{"compound": "CuTi₅(100) surface", "space_group": "Cmmm", "system": "slab thickness = 6.0 Å", "method": "HSE06", "theoretical VBM–CBM gap [eV]": 0.0}
{"compound": "TaNb2WC4", "space_group": "R3m", "method": "HSE06", "theoretical VBM–CBM gap [eV]": 0.0}
{"compound": "PtRh₂Ru", "space_group": "P4mm", "method": "GGA-PBEsol", "theoretical VBM–CBM gap [eV]": 0.0}
{"compound": "O₄TiZr", "system": "thin (110)-oriented layer, t_film ≈ 7 Å, surface ∥ parent {100}_tet", "method": "HSE06", "theoretical VBM–CBM gap [eV]": 4.3}
{"compound": "FO₇SbTa₂", "space_group": "Cmmm", "method": "mBJ", "theoretical VBM–CBM gap [eV]": 2.9}
{"compound": "Ba₂Bi₂Ge(010) surface", "space_group": "C2/m", "system": "slab thickness = 6.9 Å", "method": "sX-LDA", "theoretical VBM–CBM gap [eV]": 0.3}
{"compound": "AlCuSSe", "space_group": "Cc", "method": "HSE06", "theoretical VBM–CBM gap [eV]": 2.7}
{"compound": "TiAg2Al", "system": "(110) film, about 8 Å thick, with W for the outermost Ti", "method": "rMS-RPBEl", "theoretical VBM–CBM gap [eV]": 0.0}
{"compound": "Sr3Au2Ge2", "space_group": "C2/m", "method": "GGA-PBEsol", "theoretical VBM–CBM gap [eV]": 0.0}
{"compound": "Ca₂Pd₃Sb", "space_group": "P6₃/mmc", "method": "HSE12s", "theoretical VBM–CBM gap [eV]": 0.0}
{"compound": "Mn₃SiTa₂", "space_group": "P6₃/mmc", "method": "HSE06", "theoretical VBM–CBM gap [eV]": 0.0}
{"compound": "La2Pd4InAl", "space_group": "P-3m1", "method": "HSE06", "theoretical VBM–CBM gap [eV]": 0.0}
{"compound": "La₂Mg₄PdPt(010) surface", "space_group": "Amm2", "system": "slab thickness = 6.4 Å", "method": "HSE06", "theoretical VBM–CBM gap [eV]": 0.0}
{"compound": "VTe4", "space_group": "P4/nbm", "system": "sheet, 2 layers", "method": "r²SCAN", "theoretical VBM–CBM gap [eV]": 0.0}
{"compound": "Co₂Ge(001) surface", "space_group": "P4/nmm", "system": "slab thickness = 17.5 Å", "experiment": "bulk Co2Ge (hexagonal, P63/mmc): band gap 0 eV (metallic, no gap)", "method": "r2SCAN+rVV10", "theoretical VBM–CBM gap [eV]": 0.0}
{"compound": "AgCuAl3", "space_group": "I4mm", "system": "(110) surface, 5.9 Å film", "method": "HSE06", "theoretical VBM–CBM gap [eV]": 0.0}
{"compound": "Ge₂NbSi₄W₂(110) surface", "space_group": "I4mm", "system": "slab thickness = 9.2 Å", "method": "r²SCAN", "theoretical VBM–CBM gap [eV]": 0.0}
{"compound": "SrHOBr", "space_group": "P63mc", "system": "(11-20) surface, 8.3 Å film", "method": "HISS", "theoretical VBM–CBM gap [eV]": 6.0}
{"compound": "CCrMoN", "space_group": "P3m1", "method": "HSE06", "theoretical VBM–CBM gap [eV]": 0.0}
{"compound": "Pt₃Si₂Sr(101̄0) surface", "space_group": "P6₃/mmc", "system": "slab thickness = 10.9 Å", "method": "r2SCAN+SOC", "theoretical VBM–CBM gap [eV]": 0.0}
{"compound": "BiKSr", "system": "thin (101̄0)-oriented layer, ≈10 Å thick, Bi → As substitution at the outermost Bi sites", "method": "r²SCAN", "theoretical VBM–CBM gap [eV]": 0.0}
{"compound": "RhNi2Te6", "space_group": "P-31m", "system": "(10-10) surface, 5.8 Å film", "method": "HSE06", "theoretical VBM–CBM gap [eV]": 0.0}
{"compound": "Ca₂Ge₄InLa₂Sn", "space_group": "P2/m", "method": "GGA-PBEsol", "theoretical VBM–CBM gap [eV]": 0.0}
{"compound": "NpRu₂Si₂(100) surface", "space_group": "I4/mmm", "system": "slab thickness = 4.1 Å", "method": "v2-sregTM", "theoretical VBM–CBM gap [eV]": 0.0}